DFT results

RuCs2O2Cl4(100) surface (#139), d_slab = 14.5 Å | rev-vdW-DF2 | theoretical lowest direct band-gap energy E_dir 1.276 eV